Computed values

Sc4TiAl3 (P4/mmm)
functional: r2SCAN
ε1 at 633 nm: -1.3
ε″(633 nm): 24

HfNiRhIn (F-43m)
functional: r2SCAN
ε1 at 633 nm: 3.8
ε″(633 nm): 12

Li3MgHg2 (P-3m1)
functional: r2SCAN
ε1 at 633 nm: -20
ε″(633 nm): 15

Sr6Si2ON (Fm-3m)
functional: r²SCAN+rVV10
ε1 at 633 nm: 8.4
ε″(633 nm): 1.8

TaSe5 (Cmcm)
functional: r²SCAN+rVV10
ε1 at 633 nm: 0.51
ε″(633 nm): 6.6

Zr7Ir3 (P6_3mc)
functional: r2SCAN
ε1 at 633 nm: -3.3
ε″(633 nm): 24

Ni9CuAl2 (P4/mmm)
functional: r2SCAN
ε1 at 633 nm: -9.7
ε″(633 nm): 21

Co3Si4 (Pnma)
functional: r2SCAN
ε1 at 633 nm: 11
ε″(633 nm): 21

TaCo5 (Cmmm)
functional: r2SCAN
ε1 at 633 nm: 6.5
ε″(633 nm): 33

Ca3AlSi3 (C2/m)
functional: r2SCAN
ε1 at 633 nm: 11
ε″(633 nm): 13

MgPd9Sb2 (P4/mmm)
functional: r2SCAN
ε1 at 633 nm: -4.4
ε″(633 nm): 32

MgIn6Sn2 (P-3m1)
functional: r2SCAN
ε1 at 633 nm: -42
ε″(633 nm): 23